Relaxed structures from a DFT study of the Ga vacancy at the P core of the 30° Shockley partial in GaP (F-43m)

They can include metastable forms and reference structures, such as a clean host or a free molecule. Learned potentials proposed many of the starting structures, and made any amorphous part.

The defect in the dipole's cell (Ga287P288, charge -3), relaxed in r2SCAN:
575
Lattice="20.6184 -18.908 0.9328 19.5518 18.908 -0.8187 0 0 15.4207" pbc="T T T"
P 12.011 9.015 -0.337
Ga 27.632 9.879 -0.271
P 16.52 5.878 -0.174
Ga 25.442 6.7 -0.196
P 18.744 9.034 -0.154
P 25.423 9.059 -0.198
Ga 14.251 9.803 -0.22
P 14.282 12.174 -0.195
Ga 16.557 3.514 -0.108
Ga 23.284 3.541 -0.094
P 23.227 5.902 -0.146
Ga 18.752 6.671 -0.141
Ga 20.976 9.833 -0.146
P 20.996 12.195 -0.109
Ga 16.524 12.96 -0.123
Ga 23.229 13.004 -0.13
Ga 14.538 0.338 0.049
P 16.582 15.323 -0.039
P 23.277 15.365 -0.048
Ga 18.824 16.127 -0.011
Ga 12.494 -2.814 0.183
Ga 25.827 -2.749 0.229
P 28.17 -6.685 0.396
Ga 10.325 -5.951 0.445
P 10.33 -3.645 0.425
P 30.425 -3.456 0.39
Ga 30.409 -5.848 0.485
P 8.094 -6.691 0.578
Ga 5.962 -2.72 0.766
Ga 32.692 -2.705 0.829
P 6.022 -0.314 1.024
Ga 3.809 0.417 0.984
P 39.586 -0.411 1.066
Ga 37.401 0.396 1.12
P 32.861 -0.356 1.23
P 4.027 2.771 1.185
Ga 6.306 3.458 1.286
Ga 33.158 3.612 1.442
P 6.389 5.84 1.376
P 33.195 5.961 1.475
Ga 8.645 6.606 1.515
P 10.835 2.377 1.616
P 30.945 2.894 1.607
Ga 28.757 6.754 1.609
P 28.748 9.096 1.63
Ga 10.888 9.83 1.563
Ga 13.074 3.343 1.729
P 13.104 5.767 1.657
P 26.559 5.915 1.722
Ga 15.345 6.609 1.736
P 15.363 8.991 1.717
Ga 24.332 9.878 1.737
Ga 10.804 -0.205 1.845
P 17.723 2.743 1.83
P 24.403 2.753 1.837
Ga 19.941 3.535 1.842
Ga 26.61 3.553 1.774
P 19.891 5.898 1.789
Ga 22.115 6.697 1.781
P 22.105 9.061 1.774
Ga 17.603 9.796 1.769
P 17.631 12.164 1.804
P 24.367 12.246 1.771
Ga 19.866 12.964 1.823
P 28.883 -0.391 1.881
Ga 24.529 0.392 1.934
P 19.911 15.324 1.903
Ga 22.143 16.133 1.888
P 15.678 -0.415 1.986
P 22.321 -0.404 1.969
Ga 17.864 0.384 1.962
P 17.995 -16.143 2.128
Ga 20.223 -15.345 2.107
P 20.236 -3.545 2.098
Ga 15.773 -2.771 2.099
Ga 22.456 -2.762 2.106
P 20.291 -12.984 2.175
Ga 15.862 -12.178 2.221
Ga 22.528 -12.203 2.198
P 15.868 -9.825 2.237
P 22.551 -9.84 2.214
Ga 18.088 -9.042 2.201
P 18.069 -6.686 2.177
P 24.784 -6.709 2.232
Ga 13.626 -5.906 2.229
Ga 20.29 -5.904 2.169
P 13.581 -3.564 2.161
P 26.973 -3.544 2.199
Ga 29.203 -2.713 2.239
Ga 30.934 0.634 2.24
Ga 11.43 -9.065 2.344
Ga 24.795 -9.08 2.277
P 11.429 -6.735 2.348
Ga 27.017 -5.91 2.295
Ga 9.463 -2.432 2.325
P 29.277 -9.904 2.403
P 31.53 -6.688 2.446
Ga 7.052 -5.808 2.519
P 7.191 -3.435 2.584
Ga 33.781 -5.925 2.654
P 33.833 -3.558 2.738
Ga 36.099 -2.784 2.831
P 2.652 -0.409 2.844
P 7.199 0.21 2.943
Ga 0.484 0.402 2.907
P 36.321 -0.423 3.039
Ga 34.133 0.362 3.133
P 7.389 2.505 3.214
P 34.237 2.754 3.328
Ga 32.094 6.744 3.424
Ga 9.75 3.264 3.481
Ga 29.881 3.711 3.547
P 9.742 5.715 3.456
P 29.854 6.034 3.538
P 12 8.99 3.51
Ga 11.978 6.587 3.553
Ga 14.241 9.795 3.63
Ga 27.635 9.881 3.572
P 14.335 2.702 3.683
P 27.723 2.766 3.695
Ga 16.558 3.509 3.73
P 16.52 5.873 3.674
P 23.23 5.902 3.706
Ga 18.75 6.667 3.706
Ga 25.445 6.706 3.653
P 18.743 9.029 3.696
P 25.424 9.063 3.652
Ga 20.973 9.829 3.702
P 14.272 12.172 3.659
P 20.993 12.188 3.735
Ga 16.517 12.958 3.734
Ga 23.222 13.001 3.704
Ga 27.797 0.38 3.823
P 21.071 2.747 3.78
Ga 23.282 3.541 3.757
P 16.572 15.323 3.826
P 23.278 15.354 3.769
Ga 18.817 16.126 3.848
P 12.295 -0.458 3.856
P 18.994 -0.401 3.901
P 25.604 -0.405 3.9
Ga 14.473 0.343 3.865
Ga 21.197 0.387 3.886
P 21.317 -16.141 4.028
P 16.902 -3.548 4.037
Ga 19.108 -2.758 4.014
Ga 16.895 -15.349 4.072
Ga 23.568 -15.349 4.064
P 16.957 -12.985 4.134
P 23.638 -12.989 4.13
Ga 19.182 -12.197 4.109
P 19.199 -9.835 4.128
Ga 21.428 -9.053 4.135
P 21.414 -6.692 4.107
Ga 16.952 -5.901 4.106
Ga 23.646 -5.916 4.138
P 23.591 -3.555 4.058
Ga 12.48 -2.777 4.117
Ga 25.817 -2.758 4.091
Ga 25.907 -12.276 4.235
P 25.926 -9.886 4.218
Ga 14.757 -9.038 4.175
P 14.74 -6.69 4.156
P 28.172 -6.69 4.247
P 10.3 -3.593 4.237
P 30.437 -3.455 4.239
P 12.542 -9.824 4.262
Ga 28.163 -9.078 4.303
Ga 10.31 -5.915 4.264
Ga 30.411 -5.85 4.335
P 8.086 -6.681 4.427
Ga 5.954 -2.69 4.476
Ga 32.726 -2.739 4.671
P 6.024 -0.348 4.707
Ga 3.835 0.375 4.734
Ga 31 0.632 4.723
P 39.569 -0.411 4.948
Ga 37.373 0.392 5.012
P 4.048 2.73 5.049
P 33.044 -0.415 5.078
Ga 6.36 3.317 5.217
P 6.411 5.757 5.227
Ga 33.177 3.616 5.277
P 33.203 5.963 5.33
P 30.979 2.879 5.425
Ga 8.646 6.589 5.352
Ga 10.889 9.827 5.409
P 10.967 2.64 5.497
P 13.153 5.861 5.511
Ga 28.751 6.768 5.488
P 28.742 9.11 5.491
P 8.994 -0.509 5.632
Ga 13.18 3.484 5.576
Ga 26.602 3.56 5.609
P 19.883 5.889 5.641
P 26.554 5.922 5.576
Ga 15.386 6.657 5.586
Ga 22.106 6.681 5.633
P 15.385 9.026 5.568
P 22.084 9.04 5.626
Ga 17.621 9.813 5.62
Ga 24.306 9.841 5.59
P 24.306 12.192 5.62
P 29.058 -0.341 5.726
P 17.716 2.742 5.68
P 24.397 2.754 5.691
Ga 19.936 3.528 5.695
P 17.645 12.176 5.654
Ga 19.88 12.972 5.671
P 19.935 15.332 5.749
Ga 22.174 16.138 5.722
P 15.646 -0.408 5.814
P 22.303 -0.405 5.836
Ga 11.158 0.258 5.784
Ga 17.846 0.383 5.805
Ga 24.501 0.393 5.812
P 17.987 -16.146 5.987
Ga 20.218 -15.349 5.965
P 20.289 -12.985 6.031
P 18.071 -6.686 6.037
Ga 20.291 -5.904 6.026
P 13.594 -3.568 6.035
P 20.234 -3.546 5.957
P 26.996 -3.526 6.049
Ga 15.781 -2.76 5.961
Ga 22.453 -2.763 5.964
Ga 15.866 -12.175 6.075
Ga 22.525 -12.199 6.053
P 15.87 -9.823 6.095
P 22.552 -9.835 6.066
Ga 24.797 -9.069 6.118
Ga 18.09 -9.042 6.059
P 24.791 -6.698 6.079
Ga 13.621 -5.911 6.09
Ga 27.028 -5.897 6.145
Ga 29.232 -2.681 6.086
P 29.279 -9.916 6.246
Ga 11.42 -9.04 6.198
P 11.409 -6.7 6.189
Ga 9.184 -2.752 6.15
P 31.528 -6.689 6.298
Ga 6.962 -5.882 6.367
P 6.964 -3.544 6.418
Ga 33.779 -5.924 6.515
P 33.822 -3.555 6.614
Ga 36.086 -2.773 6.696
P 2.745 -0.404 6.68
Ga 0.555 0.393 6.753
P 36.254 -0.407 6.932
Ga 34.048 0.421 7.051
P 7.591 2.657 7.206
P 34.226 2.787 7.193
P 9.799 5.857 7.323
Ga 32.086 6.74 7.276
Ga 9.822 3.476 7.36
Ga 29.885 3.61 7.382
P 29.867 5.968 7.383
Ga 12.028 6.667 7.413
P 12.026 9.047 7.367
Ga 27.625 9.885 7.428
Ga 7.94 0.277 7.515
P 14.357 2.736 7.544
P 27.703 2.782 7.54
P 16.53 5.889 7.531
Ga 25.44 6.698 7.511
P 25.417 9.056 7.508
Ga 14.267 9.823 7.485
P 14.292 12.19 7.512
Ga 27.874 0.426 7.617
P 21.067 2.746 7.636
Ga 16.578 3.525 7.591
Ga 23.281 3.54 7.614
P 23.224 5.9 7.563
Ga 18.758 6.673 7.564
P 18.743 9.034 7.553
Ga 20.971 9.825 7.559
P 20.981 12.184 7.595
Ga 16.535 12.969 7.585
Ga 23.208 12.982 7.565
P 23.235 15.337 7.641
P 25.663 -0.392 7.727
Ga 14.521 0.374 7.727
Ga 21.178 0.386 7.746
P 16.595 15.33 7.67
Ga 18.841 16.131 7.696
P 12.337 -0.422 7.755
P 18.972 -0.401 7.755
P 21.328 -16.145 7.878
Ga 23.573 -15.353 7.902
Ga 16.896 -15.346 7.932
P 16.899 -3.546 7.897
P 23.602 -3.548 7.909
Ga 12.451 -2.769 7.94
Ga 19.106 -2.758 7.873
Ga 25.829 -2.749 7.937
P 16.959 -12.983 7.99
P 23.643 -12.989 7.975
Ga 25.907 -12.256 8.045
Ga 19.184 -12.197 7.965
P 19.205 -9.835 7.982
Ga 21.433 -9.051 7.988
Ga 14.752 -9.043 8.032
P 14.734 -6.694 8.014
P 21.421 -6.689 7.96
Ga 16.947 -5.902 7.961
Ga 23.653 -5.911 7.988
P 25.925 -9.872 8.052
P 12.529 -9.818 8.115
Ga 28.167 -9.077 8.147
P 28.172 -6.689 8.098
Ga 10.293 -5.913 8.123
P 10.262 -3.581 8.079
P 30.426 -3.457 8.097
Ga 30.41 -5.849 8.189
P 8.067 -6.683 8.273
Ga 5.902 -2.758 8.409
Ga 32.694 -2.706 8.538
Ga 3.845 0.423 8.62
P 5.997 -0.409 8.69
P 39.62 -0.409 8.787
Ga 37.426 0.392 8.837
P 32.862 -0.357 8.943
P 4.09 2.78 8.887
Ga 6.382 3.531 9.018
P 6.399 5.9 9.072
Ga 33.157 3.611 9.153
P 33.196 5.96 9.186
Ga 8.656 6.654 9.217
P 30.944 2.895 9.317
Ga 28.754 6.761 9.318
P 28.739 9.107 9.336
Ga 10.901 9.853 9.271
P 10.996 2.721 9.354
Ga 13.217 3.525 9.447
P 13.17 5.894 9.372
P 26.557 5.919 9.432
Ga 15.402 6.675 9.448
P 15.392 9.041 9.428
Ga 24.306 9.836 9.447
P 17.721 2.746 9.542
P 24.401 2.754 9.547
Ga 26.609 3.555 9.484
P 19.885 5.891 9.5
Ga 22.107 6.681 9.492
P 22.084 9.039 9.484
Ga 17.627 9.824 9.48
P 17.646 12.186 9.516
P 24.305 12.188 9.48
Ga 19.88 12.978 9.534
P 9.056 -0.435 9.616
P 28.884 -0.391 9.59
Ga 24.53 0.393 9.644
Ga 19.94 3.53 9.554
P 19.93 15.338 9.617
Ga 22.164 16.148 9.594
P 15.642 -0.4 9.685
P 22.321 -0.403 9.678
Ga 11.222 0.374 9.662
Ga 17.845 0.386 9.669
P 17.999 -16.145 9.837
Ga 20.226 -15.349 9.813
P 20.244 -3.545 9.808
Ga 15.764 -2.757 9.81
Ga 22.462 -2.763 9.816
P 20.296 -12.986 9.883
Ga 15.863 -12.183 9.931
Ga 22.531 -12.201 9.901
P 15.872 -9.831 9.946
P 22.554 -9.838 9.919
Ga 18.092 -9.045 9.911
P 18.075 -6.689 9.886
P 24.786 -6.703 9.932
Ga 13.608 -5.903 9.939
Ga 20.295 -5.904 9.878
P 13.563 -3.553 9.872
P 26.976 -3.544 9.907
Ga 29.206 -2.713 9.947
Ga 30.934 0.636 9.949
Ga 24.796 -9.07 9.965
Ga 27.021 -5.91 10
Ga 9.152 -2.758 9.995
P 29.287 -9.869 10.108
Ga 11.412 -9.026 10.054
P 11.39 -6.678 10.055
P 31.538 -6.67 10.155
Ga 6.972 -5.921 10.234
P 6.97 -3.584 10.301
Ga 33.791 -5.914 10.364
P 33.842 -3.55 10.449
Ga 36.111 -2.78 10.542
P 2.748 -0.389 10.558
Ga 0.549 0.399 10.626
Ga 7.146 0.375 10.687
P 36.331 -0.42 10.75
Ga 34.139 0.361 10.843
P 7.476 2.729 10.969
P 34.24 2.753 11.036
Ga 32.089 6.752 11.128
Ga 9.779 3.439 11.219
P 9.774 5.837 11.179
P 29.852 6.038 11.246
P 12.02 9.04 11.227
Ga 29.88 3.714 11.255
Ga 12.014 6.654 11.276
Ga 14.261 9.824 11.345
Ga 27.636 9.872 11.291
P 14.361 2.74 11.409
P 27.722 2.767 11.404
P 16.532 5.89 11.391
P 23.228 5.9 11.419
Ga 18.76 6.674 11.422
Ga 25.444 6.703 11.367
P 18.746 9.036 11.41
P 25.42 9.059 11.366
Ga 20.974 9.828 11.418
P 14.285 12.195 11.373
Ga 16.53 12.972 11.448
Ga 23.214 12.985 11.427
Ga 27.798 0.381 11.532
P 21.068 2.746 11.494
Ga 16.584 3.526 11.455
Ga 23.281 3.539 11.47
P 20.987 12.187 11.453
P 16.586 15.334 11.54
P 23.25 15.343 11.502
P 12.299 -0.413 11.629
P 18.988 -0.401 11.604
P 25.605 -0.405 11.609
Ga 14.501 0.379 11.6
Ga 21.194 0.386 11.593
Ga 18.834 16.133 11.563
P 21.332 -16.139 11.731
Ga 23.581 -15.347 11.745
P 16.905 -3.549 11.734
Ga 19.111 -2.758 11.719
Ga 16.897 -15.351 11.78
P 16.961 -12.987 11.843
P 23.645 -12.981 11.831
Ga 19.186 -12.199 11.816
P 19.205 -9.837 11.836
Ga 21.433 -9.053 11.843
P 21.419 -6.692 11.816
Ga 16.952 -5.904 11.808
Ga 23.651 -5.919 11.846
P 23.595 -3.557 11.767
Ga 12.435 -2.766 11.791
Ga 25.821 -2.759 11.801
Ga 25.893 -12.205 11.912
P 25.921 -9.836 11.916
Ga 14.758 -9.044 11.877
P 14.741 -6.699 11.85
P 30.44 -3.449 11.95
P 12.535 -9.812 11.959
Ga 28.169 -9.059 12.014
P 28.176 -6.675 11.958
Ga 10.276 -5.862 11.993
Ga 30.417 -5.841 12.047
P 10.221 -3.502 11.969
P 8.073 -6.69 12.146
Ga 5.929 -2.773 12.289
Ga 32.729 -2.736 12.381
Ga 30.999 0.634 12.43
Ga 3.866 0.408 12.51
P 6.043 -0.42 12.577
P 39.596 -0.405 12.655
Ga 37.39 0.393 12.719
P 4.064 2.772 12.744
P 33.043 -0.412 12.785
Ga 6.329 3.545 12.852
P 6.386 5.908 12.921
Ga 33.178 3.617 12.982
P 33.204 5.964 13.031
P 30.98 2.88 13.133
Ga 8.651 6.636 13.082
Ga 10.896 9.844 13.132
P 10.952 2.684 13.206
P 13.154 5.871 13.23
Ga 28.753 6.764 13.201
P 28.744 9.106 13.207
Ga 13.183 3.494 13.303
Ga 26.602 3.559 13.321
P 26.555 5.921 13.289
Ga 15.388 6.662 13.303
Ga 22.107 6.683 13.348
P 15.387 9.031 13.283
P 22.087 9.042 13.342
Ga 17.624 9.817 13.336
Ga 24.309 9.841 13.306
P 24.312 12.196 13.343
P 29.059 -0.339 13.437
P 17.718 2.742 13.404
P 24.397 2.753 13.403
Ga 19.938 3.529 13.413
P 19.884 5.891 13.358
P 17.649 12.18 13.371
Ga 19.884 12.976 13.393
P 15.656 -0.411 13.531
P 22.303 -0.408 13.542
Ga 17.853 0.382 13.515
Ga 24.501 0.391 13.521
P 19.94 15.336 13.474
Ga 22.179 16.144 13.462
Ga 15.781 -2.766 13.649
Ga 11.152 0.334 13.552
P 17.992 -16.144 13.695
Ga 20.223 -15.348 13.667
P 20.293 -12.985 13.739
P 18.072 -6.688 13.74
Ga 20.292 -5.905 13.734
P 13.596 -3.584 13.685
P 20.235 -3.547 13.663
Ga 22.455 -2.767 13.673
Ga 15.868 -12.176 13.782
Ga 22.529 -12.197 13.757
P 15.872 -9.824 13.8
P 22.554 -9.834 13.777
Ga 24.796 -9.061 13.836
Ga 18.092 -9.043 13.765
P 24.791 -6.692 13.795
Ga 13.623 -5.925 13.779
P 26.997 -3.524 13.762
Ga 29.234 -2.679 13.798
Ga 11.418 -9.035 13.898
P 11.404 -6.691 13.889
Ga 27.03 -5.894 13.86
P 29.284 -9.881 13.968
P 31.532 -6.677 14.015
Ga 9.201 -2.762 14.007
Ga 6.978 -5.904 14.106
Ga 33.782 -5.917 14.23
P 6.991 -3.562 14.192
P 33.823 -3.55 14.326
Ga 36.085 -2.77 14.406
P 2.752 -0.395 14.425
Ga 0.553 0.398 14.477
Ga 7.207 0.398 14.499
P 9.281 -0.526 14.575
P 36.25 -0.403 14.632
Ga 34.045 0.424 14.755
P 7.447 2.741 14.779
P 34.226 2.791 14.901
P 9.764 5.792 15.04
Ga 32.089 6.734 14.978
Ga 9.753 3.377 15.099
Ga 29.886 3.607 15.092
P 29.87 5.963 15.094
Ga 11.994 6.622 15.137
Ga 27.873 0.425 15.328
P 14.337 2.698 15.263
P 21.071 2.745 15.349
P 27.704 2.78 15.251
P 25.661 -0.393 15.437
P 12.377 -0.473 15.464
P 18.98 -0.402 15.463
Ga 21.183 0.384 15.454
P 21.321 -16.14 15.587
Ga 16.897 -15.343 15.64
Ga 23.561 -15.345 15.602
P 23.599 -3.55 15.622
P 16.896 -3.549 15.594
Ga 19.103 -2.76 15.577
P 16.958 -12.98 15.7
P 23.639 -12.984 15.688
Ga 19.184 -12.195 15.673
P 19.203 -9.833 15.692
Ga 21.433 -9.051 15.7
Ga 14.753 -9.045 15.736
P 14.735 -6.695 15.712
P 21.419 -6.69 15.672
Ga 16.947 -5.904 15.664
Ga 23.652 -5.914 15.705
Ga 25.895 -12.237 15.786
P 25.921 -9.86 15.781
P 12.533 -9.826 15.81
Ga 28.165 -9.072 15.873
